[r2SCAN meta-GGA] ZnB₂O₄ (No. 82): incompressibility = 201 GPa
[r2SCAN meta-GGA] NaAl(CO₃)₂ (No. 163): incompressibility = 80 GPa
[r2SCAN meta-GGA] PtCuAl (No. 62): incompressibility = 183 GPa
[r2SCAN+rVV10] CsZn4As3 (P4/mmm): incompressibility = 42 GPa
[r2SCAN+rVV10] NdReB₂O₈ (No. 2): incompressibility = 41 GPa
[r2SCAN+rVV10] BaYCuTe3 (Cmcm): incompressibility = 42 GPa
[r2SCAN meta-GGA] γ-Nb₄N₃ (No. 139): incompressibility = 301 GPa
[r2SCAN meta-GGA] MnAlO(PO4) (C2/m): incompressibility = 87 GPa
[r2SCAN+rVV10] LiCuO₂ (No. 12): incompressibility = 97 GPa
[r2SCAN meta-GGA] Mn₃ZnC (No. 221): incompressibility = 120 GPa
[r2SCAN meta-GGA] AgZnVO₄ (No. 82): incompressibility = 50 GPa
[r2SCAN meta-GGA] MgZr₂N₃ (No. 71): incompressibility = 225 GPa
[r2SCAN+rVV10] Li2AuSb (F-43m): incompressibility = 64 GPa
[r2SCAN meta-GGA] KHg₂InO₄ (No. 2): incompressibility = 44 GPa
[r2SCAN meta-GGA] Pd₃Sn₇Sb₂ (No. 164): incompressibility = 74 GPa
[r2SCAN meta-GGA] VW₂MoB₆ (No. 38): incompressibility = 329 GPa